Computed values

crystal & symmetry & method & magnetic moment [μ_B/atom] \\
\hline
Cs3Sc3NpS8 & R-3m & r2SCAN+rVV10 & 0.00 \\
tetragonal NpSi2 (neptunium silicide) & I4_1/amd, No. 141 & r2SCAN & 0.00 \\
orthorhombic SrNi2Ti2O7 (strontium nickel titanium oxide) & Fmm2, No. 42 & r2SCAN+U & 0.00 \\
orthorhombic ClTe2U & Cmcm, No. 63 & r2SCAN+rVV10 & 0.00 \\
Zr4TiAg & P4/mmm & r2SCAN & 0.00 \\
Ba2PtGaO6 & R-3m & r2SCAN & 0.10 \\
AgCuCrF6 & C2/c & r2SCAN+U & 0.00 \\
cubic CaRh3C (calcium rhodium carbide) & Pm-3m, No. 221 & r2SCAN & 0.07 \\